crystal	space group	case	theory	remark	result
orthorhombic NiCu5	Amm2	-	vdW-DF2	-	density of states within about 0.2 eV of the Fermi energy 0.415 states/eV per atom
rhombohedral La2Ir3Ga	R-3m	Pt_{Ir} center, site fraction 1/12	HSE06 hybrid DFT	-	density of states within about 0.4 eV of the Fermi energy 0.392 states/eV per atom
ScTiAs2	C2/m	-	PET-MAD-S 1.6 (machine-learned potential)	-	aggregate shear-wave velocity V_S 3.413 km s⁻¹; Debye temperature from elastic constants 421.1 K
trigonal CaCu6Sb4	P3	neutral V_{Sb} center (9-fold site), relative to the pure elements, supercell of 33 atoms	DFT-LDA	doubtful: it includes the strain energy of another functional's geometry	defect formation energy 1.48 eV
monoclinic copper germanium telluride (Cu2GeTe3)	Cm	-	SOGGA	-	density of states within about 0.4 eV of the Fermi energy 0.238 states/eV per atom
triclinic Pb7STe6	P-1	In_{Pb} center (site 4 of 4), site fraction 1/14	HSE06 hybrid DFT	-	ΔE_sub 0.62 eV
InHBr	C2/m	(001) surface, 13.4 Å film	DFT (PBEsol)	-	theoretical energy gap 2.24 eV
trigonal Nb3WMn8	P3m1	-	WC	-	density of states within about 0.4 eV of the Fermi energy 1.435 states/eV per atom
monoclinic NaTmS2O8 (010)	P21/m	6.9-Å-thick slab	HSE06 hybrid DFT	-	net spin moment 0.17 μB per atom
tetragonal YSi3	I4/mmm	In_{Y} center (17-fold site), site fraction 1/8	AM05	doubtful: it includes the strain energy of another functional's geometry	ΔE_sub 3.13 eV
In3GaSe3S	R3m	neutral Se vacancy (site 1 of 3), 32-atom cell	r²SCAN+D3(BJ)	-	theoretical widest gap in the density of states around E_F 0.576 eV; theoretical energy gap between occupied and unoccupied states 0.576 eV
monoclinic AgInSO	P2/m	-	r2SCAN meta-GGA	doubtful: the cell's symmetry or starting geometry may have kept it from a lower structure	theoretical energy gap 0.26 eV
Ba2NiF6	-	(0001) film, about 9 Å thick (on the ordered crystal's own axes), with Sr for the outermost Ba	HISS	-	ionization potential (IP) 8.01 eV
Ti7CN6	C2/m	neutral Ti vacancy (site 4 of 4), 42-atom cell, from the pure elements	DFT-LDA	doubtful: it includes the strain energy of another functional's geometry	defect formation energy 4.24 eV
hexagonal YPtNi (10-10)	P-62m	11.7-Å-thick slab	r2SCAN meta-GGA	-	average nearest-neighbor distance 2.598 Å; film thickness measured between the outermost atomic centers 10.37 Å; minimum atomic pair distance r_min 2.552 Å
orthorhombic Pd3InSn2	Cmcm	-	PET-OMAD-S (machine-learned potential)	-	G_H 18.54 GPa; Hill Young's modulus E_H 52.62 GPa; VRH Poisson's ratio 0.419; polycrystalline longitudinal sound velocity 3.770 km s⁻¹; aggregate shear-wave velocity V_S 1.404 km s⁻¹; Debye temperature from elastic constants 175.5 K